With HSE06-D3(BJ)//r²SCAN+rVV10, we obtain for bis(ethylcyclopentadienyl)ruthenium adsorbed on a full inhibitor layer of aniline (bound by aniline → C6H6N* + H*; 1.7 per nm²) on bare a-HfO$_2$ (1.19 nm² periodic slab model) (remark: not checked against measurements; crowded by its periodic images; one patch of a glass that a learned potential made) an adsorption energy for molecular (undissociated) adsorption, negative if favorable of -1.19 eV. With rev-vdW-DF2//r²SCAN+rVV10, we obtain for the reaction O-H* + Ru(cymene)(chd) → O-Ru(chd)(cymene·H)* (Ru(cymene)(chd) = (1,3-cyclohexadiene)(p-cymene)ruthenium) on TiN(111) capped by 1 ML O in the next-layer N positions, with one in three O bearing H (0.93 nm² periodic slab model) (remark: r2SCAN+rVV10 missed its lab check on barriers; from a constrained structure, not a true saddle) a transition-state energy relative to the separated reactants of 0.22 eV. Calculations on the reaction Si-H* + RuCp2 → Si-Ru(C5H5)* + CpH (RuCp2 = bis(cyclopentadienyl)ruthenium) on Si(110) surface with each topmost Si atom capped by one hydrogen atom (1.25 nm² slab cell, gas phase at 10 Pa) with transition-state theory on rev-vdW-DF2//r²SCAN+rVV10 (remark: this method missed its lab check on sticking probabilities; other bonds change too) yield a log10(r$_{net}$ / s⁻¹) per site at 150 °C, competing reactions neglected of -21.6, a log10(r$_{net}$ / s⁻¹) per site at 250 °C, competing reactions neglected of -17.3, a log10(r$_{net}$ / s⁻¹) per site at 350 °C, competing reactions neglected of -14.3 and a log10(r$_{net}$ / s⁻¹) per site at 450 °C, competing reactions neglected of -12.1. Calculations on the reaction MoCl5 → MoCl4* + Cl* at a full inhibitor layer of aniline (bound by aniline → C6H6N* + ½ H2; 3.9 per nm²) on clean (100) facet of Cu (1.01 nm² periodic slab model) with rev-vdW-DF2//r²SCAN+rVV10 (remark: not checked against measurements; the inhibitors move aside, over an unknown barrier) yield a reaction energy from the separated reactants to the adsorbed products of -1.23 eV. Calculations on the reaction O-H* + LaCp3 → O-La(C5H5)2* + CpH (LaCp3 = tris(cyclopentadienyl)lanthanum) at a full inhibitor layer of (dimethylamino)trimethylsilane (bound by SiMe3(NMe2) + H* → SiC3H9* + C2H7N; 2.8 per nm²), less one molecule per cell, on amorphous SiO$_2$ surface with an OH density of 4.1 nm⁻² (1.45 nm² slab cell, gas phase at 10 Pa) with transition-state theory on optB88-vdW//r²SCAN+rVV10 (remark: not checked against measurements; one patch of a glass that a learned potential made; the slab has a lower form; with estimated vibrations) yield a log10(r$_{net}$ / s⁻¹) per site at 150 °C, competing reactions neglected of 4.1, a log10(r$_{net}$ / s⁻¹) per site at 250 °C, competing reactions neglected of 3.8 and a log10(r$_{net}$ / s⁻¹) per site at 350 °C, competing reactions neglected of 3.0. Calculations on the reaction Ru(EtCp)(dmpd) → C14H19Ru* + H* (by C-H scission; Ru(EtCp)(dmpd) = (2,4-dimethylpentadienyl)(ethylcyclopentadienyl)ruthenium) at a full inhibitor layer of ethanol (bound by EtOH → C2H5O* + ½ H2; 5.7 per nm²), less one molecule per cell, on clean (0001) facet of Ru (1.57 nm² slab cell, gas phase at 10 Pa) with transition-state theory on rev-vdW-DF2//r²SCAN+rVV10 (remark: not checked against measurements; the inhibitors move aside, over an unknown barrier; with estimated vibrations) yield an Arrhenius E$_a$ of the reaction from the adsorbed state at 250 °C of 1.33 eV, a log10 of the first-order rate constant for reaction of the adsorbed species, in s⁻¹, at 250 °C of 1.2, a decadic logarithm of the reverse reaction rate constant, k in s⁻¹, at 250 °C of 4.8 and a log10 of the reaction probability at 250 °C of -13.7. With transition-state theory on optB88-vdW//r²SCAN+rVV10, we obtain for the reaction Ru(EtCp)(dmpd) → C14H19Ru* + H* (by C-H scission; Ru(EtCp)(dmpd) = (2,4-dimethylpentadienyl)(ethylcyclopentadienyl)ruthenium) on clean (110) facet of Mo (1.12 nm² slab cell, gas phase at 10 Pa) (remark: r2SCAN+rVV10 missed its lab check on sticking probabilities; a lower path may exist) a decadic logarithm of the reverse reaction rate constant, k in s⁻¹, at 250 °C of 2.3 and a log10 of the reaction probability at 250 °C of 0.0. Calculations on W(CO)6 adsorbed on a full inhibitor layer of butanethiol (bound by BuSH → C4H9S* + ½ H2; 6.1 per nm²), less one molecule per cell, on clean (110) facet of W (1.48 nm² periodic slab model) with r²SCAN+rVV10 (remark: the reference layer relaxed to a lower form) yield a nearest-neighbour distance from the molecule's C to inhibitor H of 2.69 angstrom, a height of the precursor's W relative to the undisturbed layer's topmost non-H atom of 2.1 angstrom and a net Bader charge on the adsorbed molecule of -0.13 e.